Calculated properties

Within GGA-PBEsol, Na<sub>2</sub>LaReN<sub>4</sub> (C2) is found to have a mean atomic volume of 17.4 Å³ per atom.
Zr<sub>2</sub>PdPtGe<sub>2</sub> (Pmc2<sub>1</sub>) was studied in MACE-MPA-0 (machine-learned potential), where its mean atomic volume equals 17.4 Å³ per atom.
Ir<sub>4</sub>Rh<sub>6</sub>Ni<sub>3</sub>Pt (P1) was studied in HISS, where its mean atomic volume equals 13.0 Å³ per atom.
Within PET-OMat-S (machine-learned potential), Ag<sub>3</sub>Br<sub>3</sub>Cl<sub>2</sub> (Cm) is found to have a mean atomic volume of 29.5 Å³ per atom.
YTaN<sub>2</sub> (Pnma) was studied in GGA-PBEsol, where its mean atomic volume equals 12.3 Å³ per atom.
Within r²SCAN+rVV10, Ni<sub>3</sub>Ga<sub>2</sub>Al (P4/mmm) is found to have a mean atomic volume of 11.7 Å³ per atom.
Within GFN1-xTB (tight binding), Ge<sub>7</sub>C (P-43m) is found to have a mean atomic volume of 21.3 Å³ per atom.
Within GGA-PBEsol, PdAg3 (Pmmn) is found to have a mean atomic volume of 16.1 Å³ per atom.